DFT results

When a vacant O site near the interface of (001)-oriented monoclinic HfO2 on amorphous SiO2 (0.6 Å into the amorphous SiO2 from interface 1, total charge 0, reaction: the O vacancy + H2 → 2 H on its cations) is calculated with HISS (remark: one path at one site in one model; not checked against measurements), the energy of the initial state with respect to the neutral site plus free H2 is 1.88 eV and the E_FS − E(site⁰) − E(H2, gas) is 0.18 eV. We ran r²SCAN+rVV10 on an O vacancy near the interface of SiO2 deposited on the polar faces of GaN (0.7 Å into the amorphous SiO2 from interface 1, the Ga face, (0001), of GaN against SiO2, total charge 0, reaction: the O vacancy + H2 → 2 H on its cations) (remark: one path at one site in one model; not checked against measurements) and found that its energy of the initial state with respect to the neutral site plus free H2 is -0.14 eV, its E_TS − E(site⁰) − E(H2, gas) is 0.21 eV and its E_FS − E(site⁰) − E(H2, gas) is -1.46 eV. When host In-O bond close to the interface of an amorphous HfO2 film on amorphous InGaZn4O7 (0.7 Å into the amorphous InGaZn4O7 from interface 2, total charge 0, reaction: In-O + H2 → In-H + H-O) is calculated with HISS (remark: one path at one site in one model; not checked against measurements), the energy of the initial state with respect to the neutral site plus free H2 is 0.16 eV, the E_TS − E(site⁰) − E(H2, gas) is 1.72 eV and the E_FS − E(site⁰) − E(H2, gas) is 0.14 eV. When a normal Si-Si linkage near the interface of Si-lattice-matched strained Si0.75Ge0.25(001) with SiO2 (1.6 Å into the Si0.75Ge0.25 from interface 1, total charge 0, reaction: Si-Si + H2 → Si-H + H-Si) is calculated with RPBE (remark: one path at one site in one model; the reactants have a lower arrangement; not checked against measurements), the energy of the initial state with respect to the neutral site plus free H2 is 1.07 eV. When oxygen vacancy near the a-HfO2/a-In2O3 interface (6.5 Å into the amorphous In2O3 from interface 2, total charge 0, reaction: the O vacancy + H2 → 2 H on its cations) is calculated with HISS (remark: one path at one site in one model; not checked against measurements), the energy of the initial state with respect to the neutral site plus free H2 is 1.03 eV, the E_TS − E(site⁰) − E(H2, gas) is 1.52 eV and the E_FS − E(site⁰) − E(H2, gas) is 0.38 eV. We ran HISS on host In-O bond close to the interface of an amorphous SiO2 film on amorphous InGaZnO4 (1.8 Å into the amorphous InGaZnO4 from interface 1, total charge 0, reaction: In-O + H2 → In-H + H-O) (remark: one path at one site in one model; not checked against measurements) and found that its energy of the initial state with respect to the neutral site plus free H2 is 0.79 eV, its E_TS − E(site⁰) − E(H2, gas) is 1.17 eV and its E_FS − E(site⁰) − E(H2, gas) is 1.00 eV. When a regular Al-O bond near the interface of amorphous Al2O3 on bixbyite In2O3(001) (0.4 Å into the amorphous Al2O3 from interface 1, total charge 0, reaction: Al-O + H2 → Al-H + H-O) is calculated with r2SCAN (remark: one path at one site in one model; the bonds that change differ from those named; not checked against measurements), the energy of the initial state with respect to the neutral site plus free H2 is 1.04 eV, the E_TS − E(site⁰) − E(H2, gas) is 2.28 eV and the E_FS − E(site⁰) − E(H2, gas) is 2.15 eV. We ran r2SCAN on host Ga-O bond close to the interface of an amorphous HfO2 film on amorphous InGaZnO4 (1.4 Å into the amorphous InGaZnO4 from interface 1, total charge 0, reaction: among the atoms of Ga-O + H2, a step that breaks Ga-H, Ga-H and O-H and forms Ga-H, Ga-H and O-H) (remark: one path at one site in one model; not checked against measurements) and found that its energy of the initial state with respect to the neutral site plus free H2 is 1.03 eV and its E_FS − E(site⁰) − E(H2, gas) is 0.62 eV. When an O vacancy near the interface of amorphous Al2O3 on amorphous InGaZn4O7 (6.4 Å into the amorphous InGaZn4O7 from interface 1, total charge 0, reaction: the O vacancy + H2 → 2 H on its cations) is calculated with HSE06 (remark: one path at one site in one model; not checked against measurements), the energy of the initial state with respect to the neutral site plus free H2 is 0.42 eV, the E_TS − E(site⁰) − E(H2, gas) is 1.45 eV and the E_FS − E(site⁰) − E(H2, gas) is 0.20 eV. We ran r²SCAN+rVV10 on oxygen vacancy near the a-HfO2/a-In3GaZn2O8 interface (0.5 Å into the amorphous In3GaZn2O8 from interface 1, total charge 0, reaction: the O vacancy + H2 → 2 H on its cations) (remark: one path at one site in one model; not checked against measurements) and found that its energy of the initial state with respect to the neutral site plus free H2 is 0.20 eV, its E_TS − E(site⁰) − E(H2, gas) is 1.21 eV and its E_FS − E(site⁰) − E(H2, gas) is 0.27 eV. When host Zn-O bond close to the interface of an amorphous Al2O3 film on amorphous InGa3Zn2O8 (0.5 Å into the amorphous InGa3Zn2O8 from interface 2, total charge 0, reaction: Zn-O + H2 → Zn-H + H-O) is calculated with r²SCAN+rVV10 (remark: one path at one site in one model; the H2 is bound to the site; the start is hardly a minimum; not checked against measurements), the energy of the initial state with respect to the neutral site plus free H2 is 1.04 eV. We ran r2SCAN on an O vacancy near the interface of HfO2/SiO2 on Si(110) (0.5 Å into the amorphous SiO2 from interface 1, the upper (110) face of Si against SiO2, total charge 0, reaction: Si-Si + H2 → Si-H + H-Si) (remark: one path at one site in one model; not checked against measurements) and found that its energy of the initial state with respect to the neutral site plus free H2 is 0.81 eV, its E_TS − E(site⁰) − E(H2, gas) is 1.99 eV and its E_FS − E(site⁰) − E(H2, gas) is 0.08 eV.